OH-terminated amorphous SiO2 (4.1 OH nm⁻²), reaction O-H* + MoCl5 → O-MoCl4* + HCl at a full inhibitor layer of (dimethylamino)trimethylsilane (bound by SiMe3(NMe2) + H* → SiC3H9* + C2H7N; 2.8 per nm²), less one molecule per cell,, A = 1.45 nm², P = 10 Pa by transition-state theory on rev-vdW-DF2//r2SCAN+rVV10 (remark: not checked against measurements; one patch of a glass that a learned potential made; the slab has a lower form; with estimated vibrations) => Arrhenius activation energy of the reaction from the adsorbed state (400 °C) 0.85 eV, log10 of the rate constant of the reaction from the adsorbed state in s⁻¹ (400 °C) 5.7, log10 of the reaction probability per collision (400 °C) -7.6